Computed values

## isolated SbCl₃(py) complex splitting into SbCl₃ and pyridine, py: pyridine
CCSD(T)//ωB97X-D3(BJ) results
remark: not checked against measurements
D_0: 0.52 eV

## the gas-phase dissociation S(OH)(OtBu) → S(OtBu) + OH
PBE0-D3(BJ)//ωB97X-D3(BJ) results
remark: not checked against measurements
D_0: 3.01 eV